DFT results

amorphous In-Ga-Zn oxide (In:Ga:Zn = 2:1:3), O atom (of those within 4 Å) whose 1s level changes most at an O vacancy (charge 0) by LAK with a full core hole on r2SCAN geometries (remark: such values missed their lab check; a learned potential made the glass; some sites may ionize in a larger cell; some sites include a lasting rearrangement of the glass) → shift of the onset of the O K-edge absorption (relative to the same atom without the defect, mean over the 3 sites where it's bonded to 2 In and 1 Ga) -0.26 eV, shift of the onset of the O K-edge absorption (relative to the same atom without the defect, mean over the 4 sites where it's bonded to 2 In and 2 Zn) -0.57 eV, shift of the onset of the O K-edge absorption (relative to the same atom without the defect, mean over the 5 sites where it's bonded to 1 In, 1 Ga and 2 Zn) -0.20 eV, shift of the centroid of the O K-edge absorption (relative to the same atom without the defect, mean over 27 sites) -0.09 eV, shift of the centroid of the O K-edge absorption (relative to the same atom without the defect, lowest of 27 sites) -0.46 eV, shift of the centroid of the O K-edge absorption (relative to the same atom without the defect, highest of 27 sites) 0.13 eV
reaction AlH3(N(CH3)3)* → AlH3* + N(CH3)3* on Al-terminated Al3Ta(110) precovered with 15.1 F per nm², supercell area of 1.4 nm² by harmonic transition-state theory on optB88-vdW//rev-vdW-DF2 (remark: the same calculation in rev-vdW-DF2 missed its lab check on clean surfaces' barriers; the surface itself rearranges; the layer rearranges into a lower form than its reference; an adsorbed state may be short-lived; the layer has a lower arrangement that the search missed; counts from the reactant's rearranged layer; the top may be too high, as its layer is in a higher form than the reactant's; the search may have missed a lower arrangement of the layer; may include a further rebuilding of the surface; only an estimate, as no saddle converged; may be too fast, as any rise to the separated fragments isn't counted) → log10 of the forward rate constant in s⁻¹ (200 °C) 7.8, log10 of the forward rate constant in s⁻¹ (300 °C) 8.9, log10 of the forward rate constant in s⁻¹ (400 °C) 9.8
tetragonal rutile stannic oxide, vacancy-Ga pair (V_O–Ga_Sn), charge +2, spin 1/2, about Cs symmetry, nucleus: Sn with 6 O at 2.02 to 2.21 Å, 2.21 Å from the atom with the most spin by hybrid DFT (HSE06) (remark: the isotropic part lacks core polarization) → principal ¹¹⁹Sn hyperfine value (smallest in size) 92.7 MHz, principal ¹¹⁹Sn hyperfine value (middle in size) 95.3 MHz, principal ¹¹⁹Sn hyperfine value (largest in size) 108 MHz
zinc-blende SiGe (F-43m), Ag on Si's site, an ordered alloy, charge -2, spin 1/2, about C1 symmetry, nucleus: Si with 4 Ge at 2.39 to 2.41 Å, 2.39 Å from the atom with the most spin by PBEsol on HSE06 geometries → net spin on the atom (in its Voronoi cell) 0.034 electrons
bare (111)-oriented Ir, band of the antisymmetric Si-C stretch of CH3 bonded to Si (mixed with the rock of CH3 bonded to Si; 2 modes per cell) at the reacting site after the step SiHMe3 → SiMe3* + H*, 1.0 nm² surface cell by rev-vdW-DF2 (remark: the product may have lower forms) → mean length of the stretching bonds 1.891 Å
F loss from MoF5* to give MoF4* and F* on the Si-terminated (110) facet of Mo3Si already carrying 14.8 H adatoms per nm², supercell area of 1.35 nm² by RPBE//rev-vdW-DF2 (remark: the layer rearranges into a higher form than its reference, and a lower one may exist; further bonds break past the saddle) → energy of the transition state relative to the gas-phase reactant -0.85 eV, energy of the transition state less that on the clean surface, both relative to the gas 0.51 eV
aqueous oxidation of the Si-H bond of Si(CH3)3-H (a cluster model of hydrogen-rich SiC or SiCO) by HO2⁻, stepwise oxidative pathway, 1 M etchant, 3 added explicit waters by ωB97M-V/SMD//B3LYP-D4 (remark: this method missed its lab check) → Gibbs energy of the reactant complex relative to the separated reactants (25 °C) 18.4 kJ/mol, Gibbs energy of the first transition state relative to the separated reactants (Si-O forms and H transfer, 25 °C) 101.2 kJ/mol, Gibbs energy of the first intermediate relative to the separated reactants (adduct, 25 °C) 90.3 kJ/mol, Gibbs energy of the second transition state relative to the separated reactants (Si-H breaks, 25 °C) 94.6 kJ/mol, Gibbs energy of the second intermediate relative to the separated reactants (with the bond broken and a new group on the center, 25 °C) 36.1 kJ/mol, Gibbs energy of the third transition state relative to the separated reactants (H-O forms and O-O breaks, 25 °C) 111.5 kJ/mol
In-Ga-O in the amorphous phase (In:Ga at. ratio 2:1), O atom (bonded to 2 In; to 3 In without the defect; 3.02 Å from the defect) at interstitial H (charge -1; as a hydroxyl; nearest metals Ga at 2.5 Å, In at 2.5 Å, In at 2.9 Å, In at 2.9 Å and Ga at 2.9 Å) by DFT (r2SCAN) (remark: not checked against measurements; a learned potential made the glass; metals trap two of the electrons, and in HSE06 such forms are almost never as stable as charge +1; includes a lasting rearrangement of the glass; without the cell's charged background, about 0.2 eV higher per unit of positive charge; with the core hole its sign may differ) → initial-state O 1s binding-energy shift (relative to its element's mean in the defect-free film) -0.33 eV, initial-state O 1s binding-energy shift (relative to the same atom without the defect) 0.04 eV